First-principles data

## (10-11) rhombohedral Co12 Cr2 La2 Si3 surface [R-3m, #166]
r²SCAN results
work function: 3.48 eV

## CaRh3Te6 [P-31m], (0001) surface
r²SCAN results
work function: 3.19 eV

## (10-10) rhombohedral ordered Hf0.75Zr2.25O surface [R32, #155]
r²SCAN results
work function: 3.13 eV

## (110) tetragonal Ba5 Hg3 O1 surface [P4/mmm, #123]
r2SCAN+rVV10 results
work function: 2.61 eV

## (112) tetragonal Lu1 N4 Pa3 surface [P4/nmm, #129]
r²SCAN results
work function: 2.47 eV

## Co3InN [Pm-3m], (310) surface
r²SCAN results
work function: 4.28 eV

## (110) cubic Pd1 Ra1 Si1 surface [P2_13, #198]
PBEsol results
work function: 2.26 eV

## (10-12) trigonal N3 Sc2 Ti1 surface [P-3m1, #164]
r²SCAN results
work function: 2.47 eV

## (0001) hexagonal Si1 Ti3 surface [P6_3/mmc, #194]
r²SCAN results
work function: 4.34 eV

## (11-26) rhombohedral Pt2 Sb3 surface [R-3, #148]
r²SCAN results
work function: 4.68 eV

## (20-21) hexagonal Hf2 Y1 surface [P6/mmm, #191]
r²SCAN results
work function: 3.04 eV

## (010) CrB-type ScSi surface
r²SCAN results
work function: 2.57 eV